First-principles data

free-standing (100) slab of tetragonal (P42/nmc) ZrO2 with 8 cation layers, indices based on a 3.6 × 3.6 × 5.2 Å unit cell, F substituted for 2 O per 37 Å² on each face, 2 F per O removed; one-shot HSE06 on r²SCAN+rVV10 orbitals and geometries (remark: not checked against measurements; rough, as the bare film leaves this phase); energy change from the bare film (per O replaced by 2 F, taking up HF and giving off H2O, negative if favorable): -1.924 eV